Computed values

PF adsorbed on Mo/Si-terminated tetragonal MoSi2(110) by rev-vdW-DF2 → shortest bond from adsorbate P to surface Si 2.22 Å, shortest bond from adsorbate P to surface Mo 2.73 Å, F-P bond length within the adsorbate 1.63 Å